Simulation summary

HSE06 gives MgSrP3O2N5 (P21/c) a theoretical least direct gap of 5.62 eV.

HSE06 gives SiTe2 (silicon ditelluride) (Fdd2) a theoretical least direct gap of 1.89 eV and a theoretical band gap with spin-orbit coupling of 1.68 eV.